Simulation summary

ordered In$_{0.5}$Al$_{0.5}$P in #115, germanium-for-phosphorus substitution (GeP), 6.25% Ge doping / GGA-PBE / lattice constant a 4.049 Å / lattice constant c 5.765 Å / mean distance from the doped site to its 4 nearest neighbours 2.539 Å / change in volume per atom 0.959 %
TiVO$_4$ in #113, (1 0 0) face, film thickness 6.8 Å / r²SCAN / net moment 0.17 μB/atom